We ran HSE06 on $\mathrm{V_{Ga}}$ (q = 0) (site 1 of 2) in In$_4$Ga$_3$AlP$_8$ (Cm) (32-atom cell, from the pure elements) (remark: doubtful: it includes the strain energy of another functional's geometry) and found that its formation energy is 5.1 eV.
When $\mathrm{V_{Ge}}$ (q = 0) (site 1 of 3) in Ca$_2$Pt$_3$PdGe$_4$ (P-4m2) (30-atom cell, from the pure elements) is calculated with HSE06 (remark: doubtful: it includes the strain energy of another functional's geometry), the formation energy is 1.3 eV.
We ran PET-OMat-S (machine-learned potential) on $\mathrm{V_{In}}$ (q = 0) in Pd$_3$Au$_2$In$_2$ (R-3m) (28-atom cell, from the pure elements) and found that its formation energy is 1.5 eV.
When $\mathrm{V_{Sn}}$ (q = 0) in La$_3$IrNi$_2$Sn$_3$ (P31m) (27-atom cell, from the pure elements) is calculated with PBEsol, the formation energy is 2.9 eV.
We ran PBEsol on $\mathrm{Hf_{i}}$ (q = 0) in Cs$_2$Li$_2$HfSe$_4$ (C222) (36-atom cell, from the pure elements) and found that its formation energy is 1.9 eV.
We ran vdW-DF2 on $\mathrm{V_{Sc}}$ (q = 0) in Y$_5$ScAl$_4$ (P4/mmm) (40-atom cell, from the pure elements) (remark: doubtful: it includes the strain energy of another functional's geometry) and found that its formation energy is 1.2 eV.
When a neutral B interstitial in Fe8Zn (I4/mmm) (27-atom cell, Zn-rich) is calculated with PBEsol, the formation energy is 0.7 eV.
When $\mathrm{Mo_{Al}}$ (q = 0) (next to 8 Al, 2 Nb and 2 Ti) in TiNbMo$_2$Al$_{12}$ (I4/mmm) (32-atom cell, from the pure elements) is calculated with HSE06 (remark: doubtful: it includes the strain energy of another functional's geometry), the formation energy is 1.6 eV.
When $\mathrm{V_{Ga}}$ (q = 0) (next to 3 P) in Ga$_4$NP$_2$Sb (P3m1) (32-atom cell, from the pure elements) is calculated with HSE06 (remark: doubtful: it includes the strain energy of another functional's geometry), the formation energy is 1.1 eV.
We ran r2SCAN on a neutral Al-on-Mo antisite in TiNbMoAl5 (P4/mmm) (32-atom cell, from the pure elements) and found that its formation energy is -0.8 eV.
We ran HSE06 on $\mathrm{In_{Sb}}$ (q = 0) (site 3 of 6) in InAl$_2$Sb$_3$ (Pm) (48-atom cell, from the pure elements) (remark: doubtful: it includes the strain energy of another functional's geometry) and found that its formation energy is 2.6 eV.
We ran BEEF-vdW on a neutral Ni vacancy (next to 8 Ni and 4 Ta) in TaNi6In (P4/mmm) (32-atom cell, from the pure elements) (remark: doubtful: it includes the strain energy of another functional's geometry) and found that its formation energy is 1.9 eV.
We ran HSE06 on $\mathrm{V_{Al}}$ (q = 0) (site 1 of 2) in ScAl$_4$N$_5$ (I-4m2) (50-atom cell, from the pure elements) and found that its formation energy is 9.5 eV.
We ran r2SCAN on $\mathrm{V_{Zn}}$ (q = 0) in Pd$_2$ZnIn (P4/mmm) (32-atom cell, from the pure elements) and found that its formation energy is 1.6 eV.
When a neutral B vacancy in W3B2 (P4/mbm) (30-atom cell, W-rich) is calculated with PBEsol, the formation energy is 0.4 eV.
When $\mathrm{V_{As}}$ (q = 0) in InAlAsSb (P-4m2) (32-atom cell, from the pure elements) is calculated with r2SCAN, the formation energy is 3.2 eV.